Computed values

crystal  symmetry  case  functional  remark  result
monoclinic ZrO2  P21/c  Mg on Zr's site next to Sc on Zr's site, in its lowest form at each charge  DD-r2SCAN  the pair may not be bound; not checked against measurements  lowest principal elastic dipole moment at charge -3 and E_F = E_v (positive sign: defect expands the lattice) -3.5 eV; intermediate principal value of the elastic dipole tensor (positive = expansive) for charge state -3, Fermi level at the VBM -0.9 eV; P_max(q = -3, E_F = E_VBM), largest eigenvalue of the elastic dipole tensor (positive = expansion) 11.6 eV
4H-SiC  P63mc  S on Si's site, 4H polytype, charge 0, Cs symmetry, local vibrational mode: the highest of 4 found about its light atoms, mostly of atoms other than the defect's S, in a phonon gap  r2SCAN  -  mode KE fraction on one nearby C 0.27; fraction of the mode's kinetic energy on a C atom 1.81 Å from the defect's S atom (largest fraction among 3 such atoms) 0.20; kinetic energy fraction of the mode localized on the 2nd largest contributor of the 3 C neighbors at 1.81 Å from the defect S 0.14; fraction of the mode's kinetic energy on a C atom 1.81 Å from the defect's S atom (3rd largest fraction among 3 such atoms) 0.07; kinetic energy distribution (KED) fraction for the S atom in the defect 0.04
cubic Y2O3  Ia-3  nickel at an interstitial site, minimum-energy geometry along the jump path  HSE06  not checked against measurements  relaxation volume for q = +2, E_F at the VBM 5.8 Å^3; relaxation volume (charge state +2, electron reservoir at the CBM) 15.1 Å^3
GaAs  F-43m  substitutional P on the As site at the Ga-core 30° Shockley partial, Burgers vector 1/6⟨112⟩, line along ⟨110⟩, glide plane (111), core structure: glide set, with its core atoms paired along the line, one defect per 16.0 Å of line  HSE06 on r2SCAN geometries  not checked against measurements  most stable charge state at the dislocation core with the Fermi level at mid-gap 0.00 e; most stable charge state in the bulk with the Fermi level at mid-gap 0.00 e
SiO2(101) (α-cristobalite), 4.9 nm⁻² single silanols + 2.5 nm⁻² added HCl  -  one impact of a neutral 25 eV Ar atom, incident along the normal, on a line that passes 1.64 Å from O 0.3 Å below the top and 1.97 Å from H at the top, slab at 0 K  r2SCAN+rVV10 on r2SCAN geometries  not checked against measurements; a longer run might end differently; one trajectory, not a mean  permanent energy change of the relaxed substrate and any sputtered or scattered species at rest, referenced to the unbombarded substrate and free projectile 1.26 eV
a 3-atom Pt cluster on bare RuAl(110)  -  lowest heaped or upright form  PBEsol  -  minimum intra-cluster Pt-Pt bond length 2.45 angstrom; shortest interatomic distance to Al in the surface 2.47 angstrom; Bader charge transfer from the cluster to the support (positive when the cluster loses electrons) -1.38 e; Hirshfeld net spin population N↑ − N↓ of the cluster 0.0 μ_B; metal–support adhesion energy of the whole cluster, with the free cluster held in its adsorbed shape (positive if bound) 9.83 eV
adsorbed CH3OH → adsorbed CH2OH + adsorbed H on Ru(10-15) bearing 2.4 Me-amd ligands per nm²  -  1.69 nm² cell, Me-amd: N,N'-dimethylacetamidinate  r2SCAN+rVV10//rev-vdW-DF2  the same calculation in rev-vdW-DF2 missed its lab check on clean surfaces' barriers; any barrier to entering the layer is left out  transition-state energy referenced to the vapor-phase reactant -0.25 eV
amorphous phase of WO3  -  reaction W-O + H2O → W-OH + H-O of one molecule with one W-O bond, one site picked for a low TS, d(W–O) = 1.76 Å, CN(attacked W) = 5 O, CN(leaving O) = 2 W, θ(W–O–W) = 126°, pre-reactive complex  r2SCAN+rVV10  a learned potential made the glass; other bonds change too; its cells are open ones, with large voids  partial charge of the attacked tungsten from Bader analysis 3.03 e; Bader charge on the leaving O atom -1.25 e; Bader charge on the O atom of the molecule -1.24 e; atoms-in-molecules (AIM) net charge of the transferred hydrogen 0.65 e
amorphous phase of Si2N2O  -  reaction Si-O + CH3OH → Si-OCH3 + H-O of one molecule with one Si-O bond, on average for 3 bonds taken as representative  r2SCAN on r2SCAN+rVV10 geometries  barely checked against measurements; a learned potential made the glass; probably about 0.2 eV too low, to judge by coupled cluster on molecules; at some sites the attacked bond doesn't fully break; at some sites a higher saddle may lie on the way  reaction barrier measured from the free molecule and the empty glass 3.91 eV
the gas-phase dissociative electron attachment e⁻ + MnCp(CO)(PF3) → MnCp(CO)⁻ + PF3  -  -  B2GP-PLYP-D3(BJ)//ωB97X-D3(BJ)  not checked against measurements; a ground state's spin is unsure; spin-contaminated  0 K thermochemical limit for the reaction 1.10 eV
In-Ga-Zn oxide (amorphous, 2:1:3 metal atomic ratio)  -  Ga atom (with a share of the trapped electrons; neighbours O at 1.85, 1.95 and 1.98 Å; nearest metal In at 2.66 Å; 2.41 Å from the defect) at interstitial H (charge -1; as a hydroxyl; nearest metals Zn at 2.4 Å, Ga at 2.4 Å, In at 2.6 Å, In at 2.8 Å and Zn at 3.0 Å)  r2SCAN  such values missed their lab check; a learned potential made the glass; metals trap two of the electrons, and in HSE06 such forms are almost never as stable as charge +1  C_Q (e²qQ/h) of ⁷¹Ga 25.5 MHz; asymmetry parameter η of the electric field gradient tensor 0.76
α-Al2O3  -  zinc–vacancy complex (Zn_Al–V_Al), defect charge -1, electron spin 3/2, point symmetry ~C1  r2SCAN on HSE06 geometries  the ground state is unsure  total spin population on the Al atoms -0.04 electrons; total spin population on the O atoms 2.98 electrons; total spin population on the Zn atoms 0.06 electrons
amorphous Ga-Zn mixed oxide with a molar Ga-to-Zn ratio of 1:5  -  O atom (bonded to 1 Ga and 3 Zn; 3.21 Å from the defect) at an O vacancy (charge +2; the missing O was bonded to 1 Ga and 2 Zn; nearest metals Zn at 2.0 Å, Zn at 2.7 Å, Ga at 2.7 Å, Zn at 2.8 Å and Zn at 3.0 Å)  HSE06 on r2SCAN geometries  such values missed their lab check; a learned potential made the glass; includes a lasting rearrangement of the glass  C_Q(¹⁷O) 4.01 MHz
oxygen vacancy (V_O) in the vicinity of the GeO2/Ge(110) interface  -  distance to interface 1 = 0.3 Å, in a-GeO2, Ge coordination number 2  HSE06  one site in one model; the carrier is trapped on other atoms nearby  total spin magnetic moment (q = -1) 1 μ_B; R_min(Ge-Ge) across the vacancy (charge -1) 2.49 angstrom; largest atomic Hirshfeld spin population, on Ge, charge state -1 0.40 μ_B
bixbyite In2O3  -  zinc incorporated on the indium sublattice, C2-symmetric In site, charge +3, 2 unpaired electrons  r2SCAN  -  interatomic separation r(Zn-O) for the 2 O atoms closest to Zn 1.96 angstrom; zinc–oxygen separation for the 3rd to 4th closest neighbouring oxygen atoms 2.01 angstrom; distance from Zn to each of its 5th through 6th closest O neighbors 2.32 angstrom
germanium (100) surface in the 2×1 reconstruction with one hydrogen atom at each end of every dimer  -  etch step (*Ge)2(*GeH)GeH + H2O(g) + H2O(g) → (*Ge)2GeH(OH) + *GeH2 + H2O(g) (H2O breaking the Ge-Ge dimer bond, with a second H2O as the proton's relay), A_cell = 1.28 nm²  transition-state theory on HSE06-D3(BJ)//r2SCAN+rVV10  r2SCAN+rVV10 missed its lab check on barriers  common logarithm of the rate coefficient in s⁻¹ for crossing the barrier from the adsorbed state at 25 °C -9.9; common logarithm of the rate coefficient in s⁻¹ for crossing the barrier from the adsorbed state at 250 °C -1.0; common logarithm of the rate coefficient in s⁻¹ for crossing the barrier from the adsorbed state at 600 °C 3.6
atomic Cl on Si-terminated Mo3Si(110) with 5.9 Si per nm² preadsorbed  -  slab cell with a surface area of 1.35 nm²  optB88-vdW//rev-vdW-DF2  the same calculation in rev-vdW-DF2 missed its lab check on clean surfaces  adsorption energy E_ads (negative = bound) -3.00 eV; ΔE_ads relative to the clean surface (positive = weaker adsorption) 0.31 eV
reaction IrO(Cp)* → IrO* + (Cp)* on Ir(100)  -  -  harmonic transition-state theory on rev-vdW-DF2  this method missed its lab check on barriers; an adsorbate's ring lies on the surface, and has nearly left its metal  log10(k_1/s⁻¹), forward step, T = 200 °C 10.3; log10(k_1/s⁻¹), forward step, T = 300 °C 10.8; log10(k_1/s⁻¹), forward step, T = 400 °C 11.1
the aqueous cleavage of the Si-O bond of SiF3-OPO(OH)2 (a cluster model of phosphosilicate glass) by HF  -  3 further explicit waters, etchant at 1 mol/L, associative path  r2SCAN-D4/SMD//B3LYP-D4  this method missed its lab check  G_rel of the product complex (25 °C, reference: infinitely separated reactants) -51.3 kJ/mol
Ni at the Σ7 (321)[-111] symmetric tilt grain boundary in bcc Mo  -  substituting on the most compressed Mo site, one solute atom per 0.93 nm²  r2SCAN  this method missed its lab check  segregation energy from substitutional solution in bulk molybdenum (negative when the solute is bound) -1.35 eV
transition state in the aqueous cleavage of the Si-H bond of Si(OSiH3)2(SiH3)-H (a cluster model of silicon's native oxide) by acid hydrolysis with H3O⁺  -  3 further explicit waters, etchant at 1 mol/L, direct path with no adduct; at this point: Si-O forms, Si-H breaks and 3 H transfers  ωB97M-V/SMD//B3LYP-D4  -  Si–H(leaving group) Wiberg bond index 0.38; q_IAO(central Si) 1.36 e; IAO atomic charge on the departing H atom -0.25 e; WBI(Si–O, forming) 0.39
(Al, Ta) co-doped BaZrO3 perovskite (1 Al and 1 Ta on Zr sites per 8 f.u.)  -  minimum-energy arrangement found, unstressed, SG P4/m, axes of the pseudocubic cell labeled a ≤ b ≤ c, single domain, T = 0 K, fixed strain  LDA  not checked against measurements; its symmetry isn't settled  dielectric constant along c between fields of ±1 MV/cm 56.3; P_ind along c (E = 1 MV/cm) 4.89 μC/cm2; stored energy density U under an electric field of 1 MV/cm along c 2.40 J/cm³
amorphous Ga-Zn mixed oxide with a molar Ga-to-Zn ratio of 1:1  -  O atom (neighbours Ga at 1.87 Å (which has 5 O), Zn at 1.93 Å (4 O), Zn at 2.00 Å (3 O); 3.2 Å from the defect) at an O vacancy (charge 0; the missing O was bonded to 1 Ga and 3 Zn; nearest metals Zn at 1.6 Å, Zn at 1.6 Å, Zn at 1.9 Å, Ga at 2.2 Å and Ga at 3.2 Å)  HSE06 ΔSCF on r2SCAN geometries  not checked against measurements; a learned potential made the glass  O 1s BE shift vs. mean O BE of the defect-free film -0.58 eV
monoclinic HfO2  P21/c  Ba on Hf's site next to Sr on Hf's site, charge -2, on the O site with 3 Hf at 2.04 to 2.14 Å, atom: O with 1 O at 1.48 Å, 1 Hf at 2.09 Å, 1 Ba at 2.62 Å and 1 Sr at 2.88 Å, part of the defect  PBEsol ΔSCF on r2SCAN geometries  such values missed their lab check; less sure, as charge may have moved towards the hole  O 1s XPS chemical shift vs. the mean of all oxygen sites in the defect-free crystal 1.72 eV
an O vacancy near the interface of amorphous La2O3 on amorphous HfO2  -  1.3 Å into the amorphous HfO2 from interface 1, at a site bonded to 3 Hf + 1 La  TASK  one site in one model; shallow levels aren't counted; the defect moves or rebonds away from this site; a lower structure may be missing  lowest-formation-energy charge state with the Fermi level at the valence band edge of amorphous La2O3 2 e; q(E_F = E_CBM), a-La2O3 -2 e
gas-phase ion-pair formation e⁻ + AlH(NMe2) → AlH⁻ + NMe2⁺ (rearranged) + e⁻  -  -  PBE0-D3(BJ)//ωB97X-D3(BJ)  not checked against measurements  0 K thermochemical limit for the reaction 8.08 eV
the reaction HF* → F* + H* on Co/Si-terminated CoSi2(110)  -  -  r2SCAN+rVV10//rev-vdW-DF2  not checked against measurements  ΔE of reaction with adsorbates at infinite separation -1.42 eV
gas-phase reaction HfI3 → HfI2 + I  -  -  RPBE//PBE0-D3(BJ)  not checked against measurements  reaction enthalpy at 298 K 328.8 kJ/mol
the reaction C2H5* → CH3* + CH2* on Al-terminated D023-ZrAl3(110)  -  -  RPBE//rev-vdW-DF2  not checked against measurements  ΔE of reaction with adsorbates at infinite separation -0.27 eV
bare wurtzite ZnO(10-10) surface  -  F atom (bonded to 3 Zn of the surface) of the adsorbed product of the step WF5* → WF4* + F* (earlier: WF6 dissociates at its bond to F), at a coverage of 0.75/nm²  r2SCAN ΔSCF on r2SCAN+rVV10 geometries  its lab check passed, but had no case like this; the product may have lower forms  E_B(F 1s) (adsorbate-free surface E_vac = 0, calibrated to one experimental line) 690.22 eV
transition state of the gas-phase addition Ta((CH3)3CN)(N(CH3)2)3 + SiH4 → Ta((CH3)3CNH)(N(CH3)2)3(SiH3)  -  on the singlet potential energy surface  ωB97X-D3(BJ)  -  breaking H–Si bond length 1.91 angstrom; H–Si Mayer BO (bond being broken) 0.36; interatomic distance R(Ta-Si) of the incipient bond 2.79 angstrom; Mayer bond order of the developing tantalum–silicon bond 0.64; interatomic distance R(H-N) of the incipient bond 1.37 angstrom; Mayer bond order of the developing hydrogen–nitrogen bond 0.32
amorphous In-Zn oxide (In:Zn = 1:2)  -  Zn atom (bonded to 4 O at 1.93 to 2.01 Å), defect-free, quenched sample 3  HSE06 on r2SCAN geometries  such values missed their lab check; a learned potential made the glass  zinc-67 quadrupolar coupling C_Q -15.5 MHz